At the DFT-PBEsol level, the band of the antisymmetric C-H stretch of CH3 bonded to Al (4 modes per cell) at the reacting site after the step O-SiMe3* + AlMe3 → O-AlMe2* + SiMe4 (earlier: SiMe3(NMe2) binds at O-H and loses NMe2 as HNMe2) on Q³ α-cristobalite SiO2(101) surface (4.9 SiOH nm⁻²) (lateral cell size 1.6 nm²) (remark: not checked against measurements; the product may have lower forms) shows an out-of-plane IR intensity per cell of 16 km/mol.